First-principles data

- tetragonal NbTiN₂ (No. 123), +0.8% biaxial strain in the (001) plane: LAK calculated E_gap 0.00 eV